DFT results

- clean W(110), HfCl4 adsorbed on a full inhibitor layer of pentanenitrile (bound by BuCN → C5H8N* + ½ H2; 2.7 per nm²), less one molecule per cell,, A = 1.48 nm² per cell: r2SCAN+rVV10 nearest-neighbour distance from the molecule's Cl to surface W 2.53 Å, nearest-neighbour distance from the molecule's Hf to surface W 2.84 Å, elevation of the precursor's Hf above the highest non-hydrogen atom of the undisturbed layer -0.7 Å, adsorbate net charge from Bader analysis -0.73 e